r2SCAN+rVV10 predicts that elpasolite Cs₂LiGdBr₆ has a net magnetic moment μ of 0.70 μ_B/atom. r2SCAN + SOC predicts that zinc titanium nitride (I-42d, no. 122) has an energy separation of the spin-split valence bands of 14 meV and a conduction band spin-splitting energy of 0.00 meV. DFT (r2SCAN) gives La₂LuS₃ (P-3m1, no. 164) a CIE L* of 72, an a* coordinate in CIELAB color space of 16, a color parameter b* of 26 and a metric chroma C*ab of 31. r2SCAN+U+rVV10 predicts that Rb2MnI5 (I4mm) has an effective density of states in the valence band at room temperature of 2.9e+19 cm⁻³, a ΔE to next VB (same spin) of 0.00 eV and an energy offset to the valence-band maximum of the other spin channel of 0.25 eV. DFT (r2SCAN) gives FePd₆Ag (P4/mmm, no. 123) a computed band gap Eg of 0.00 eV. r2SCAN+rVV10 shifted to the HSE06 gap gives Y₄N₂Te₃ (P2₁/c, no. 14) a static refractive index n(0) of 2.70, a high-frequency dielectric constant of 7.30, an index of refraction at 589 nm of 2.97, a long-wavelength birefringence of 0.130, a 589 nm birefringence of 0.207 and an E_onset (direct absorption, α = 1/μm) of 2.65 eV. r2SCAN+rVV10 predicts that Ba₅Sb₂O₂ (P4/mmm, no. 123) has a shortest Ba–O bond length of 2.55 Å and a shortest Ba–Sb bond length of 3.51 Å. GW (G₀W₀@r2SCAN) predicts that TmBi2O4Cl (P4/mmm) (remark: 4f levels left out) has a computed band gap Eg of 2.96 eV. DFT (r2SCAN) gives Zn₂Sn₃O₈ (C2/m, no. 12) an electron effective mass in a direction tilted 2 degrees from the c axis of 0.24 m0, an electron effective mass me* along the b direction of 0.25 m0 and an effective electron mass at 2° to the a* axis of 0.27 m0. DFT (r2SCAN) predicts that Hf₂Pd₃Au (P4mm, no. 99) has an imaginary part of the interband dielectric function at 0.5 eV of 54, an imaginary part of the interband dielectric function at 0.75 eV of 22, an imaginary part of the interband dielectric function at 1 eV of 19, an imaginary part of the interband dielectric function at 1.25 eV of 14, an imaginary part of the interband dielectric function at 1.5 eV of 9.2 and an imaginary part of the interband dielectric function at 2 eV of 6.9. r2SCAN+rVV10 predicts that TlTbP₂Se₆ (P2₁, no. 4) has a centroid of the occupied Se 4p PDOS (E_VBM = 0) of -2.58 eV. r2SCAN + SOC gives Ca₃Co(CN)₃ (P6₃/m, no. 176) an energy separation of the spin-split valence bands of 0.00 meV, a valence-band spin-splitting coefficient α of 0.00 eV Å, a conduction band spin-splitting energy of 0.00 meV and a coefficient α of the linear-in-k spin splitting in the conduction band of 0.00 eV Å. r2SCAN+U predicts that Cs₃BaMn₂F₉ (P-3m1, no. 164) has a shortest Mn–F bond length of 2.10 Å, a shortest Ba–F bond length of 2.53 Å and a shortest Cs–F bond length of 3.13 Å. DFT (r2SCAN) predicts that LaNi₂SnP (P4/nmm, no. 129) (remark: metallic, and in good metals electrons carry most of the heat) has a transverse speed of sound of 2.18 km/s, a mean sound velocity vm of 2.45 km/s, a Debye temperature TD of 278 K and a lower limit of lattice thermal conductivity of 0.72 W m-1 K-1. DFT (r2SCAN) gives YIr2B2C (I4/mmm) a rigidity modulus of 70.9 GPa, an E-modulus of 194 GPa, a Poisson's ratio of 0.37, a ρ_calc of 11.2 g/cm3, a hydrostatic bulk modulus of 242 GPa and a universal elastic anisotropy (AU) of 1.7. r2SCAN shifted to the HSE06 gap gives Y₃O₄Br (Cmcm, no. 63) an E_onset (direct absorption, α = 1/μm) of 6.09 eV, a computed optical absorption onset relative to Eg of 0.31 eV, an E_onset (direct absorption, α = 10/μm) of 6.57 eV, an α_dir(589 nm) of 0.00 per μm and a η_max of an ideal 0.5 μm thick solar cell (direct transitions only) of 0.0 %. DFT (r2SCAN) predicts that Mg₅Pd₆As (Cmmm, no. 65) has an imaginary part of the interband dielectric function at 0.5 eV of 88, an imaginary part of the interband dielectric function at 0.75 eV of 47, an imaginary part of the interband dielectric function at 1 eV of 31, an imaginary part of the interband dielectric function at 1.25 eV of 20, an imaginary part of the interband dielectric function at 1.5 eV of 16 and an imaginary part of the interband dielectric function at 2 eV of 11. r2SCAN + SOC predicts that C2H7O8PSr (P21/c) has a SOC-corrected r2SCAN band gap of 5.65 eV. DFT (r2SCAN) predicts that La2CrTaN5 (P21) has an E_form of -1.32 eV/atom. hybrid DFT (HSE06) gives RbHg₂TcBr₈ (P-1, no. 2) a computed band gap Eg of 1.57 eV. DFT (r2SCAN) predicts that RhPtAl₂ (P4/mmm, no. 123) has a plasma frequency ωp of 6.40 eV, a root-mean-square Fermi velocity of 7.51 ×10⁵ m/s, a λ × ρ0 of 9.96 ×10⁻¹⁶ Ω m², a lowest plasma frequency ωp of 4.29 eV, a plasma frequency along the direction where it is highest of 7.22 eV and a product of resistivity and electron mean free path along the most favourable axis of 7.70 ×10⁻¹⁶ Ω m². DFT (r2SCAN) gives Y₂NiPtSi₄ (Amm2, no. 38) a bulk modulus K of 133 GPa. DFT (r2SCAN) predicts that Sr₂ScTaO₆ (P2₁/c, no. 14) has a hole mass 3° off the a-axis of 3.3 m0, a hole effective mass mh* at 3° from the (001) normal of 3.7 m0 and an effective mass of holes in the b direction of 3.8 m0. r2SCAN+rVV10 predicts that TaNi2Te2Se (P21/m) has a partial DOS of Ni 3d states at EF per eV and Ni atom of 0.46, a partial DOS of Ta 5d states at EF per eV and Ta atom of 0.41, a partial DOS of Te 5s states at EF per eV and Te atom of 0.007, a partial DOS of Te 5p states at EF per eV and Te atom of 0.29 and a partial DOS of Se 4p states at EF per eV and Se atom of 0.10. DFT (r2SCAN) gives delta-lanthanum metaborate an O 2p electron count per atom (filled states) of 4.9 and a centroid of the occupied O 2p PDOS (E_VBM = 0) of -3.17 eV. DFT (r2SCAN) gives Pt₂NiSn (P4/mmm, no. 123) a density of states at the Fermi level with spin-orbit coupling of 0.25 per eV per atom. r2SCAN+rVV10 shifted to the HSE06 gap predicts that Ba₇AgGa₅Se₁₅ (P31c, no. 159) has an index of refraction at 589 nm for light polarized perpendicular to the c-axis of 2.56 and a refractive index at 589 nm for light polarized along c of 2.59. DFT (r2SCAN) predicts that Ba2LaPaO6 (P21/c) has a Pa 6d electron count per atom (filled states) of 1.7, a centroid of the occupied Pa 6d PDOS (E_VBM = 0) of -2.49 eV, a Pa 5f electron count per atom (filled states) of 1.5, a centroid of the occupied Pa 5f PDOS (E_VBM = 0) of -1.33 eV, an O 2p electron count per atom (filled states) of 4.9 and a centroid of the occupied O 2p PDOS (E_VBM = 0) of -1.50 eV. DFT (r2SCAN) predicts that the 193Ir Mössbauer spectrum of WCr5Ir6 (P2/m) has a ⟨δ⟩ relative to Ir metal of 1.07 mm/s. DFT (r2SCAN) gives ScTi₂Co₂ (P4/mbm, no. 127) an average volume of scandium atoms by Bader partitioning of 12.4 Å3, an average volume of titanium atoms by Bader partitioning of 11.4 Å3 and an average volume of cobalt atoms by Bader partitioning of 20.1 Å3. r2SCAN+rVV10 gives NaTlLaCl5 (C2/c) a Tl 6s electron count per atom (filled states) of 2.0, a centroid of the occupied Tl 6s PDOS (E_VBM = 0) of -2.67 eV, a Tl 6p electron count per atom (filled states) of 0.7, a La 5d electron count per atom (filled states) of 1.5, a La 4f electron count per atom (filled states) of 0.2 and a centroid of the occupied La 4f PDOS (E_VBM = 0) of -1.14 eV. DFT (r2SCAN) predicts that Hf₆Fe₂N (P2₁/c, no. 14) has an average volume of hafnium atoms by Bader partitioning of 17.0 Å3, an average volume of iron atoms by Bader partitioning of 21.8 Å3 and an average volume of nitrogen atoms by Bader partitioning of 11.7 Å3.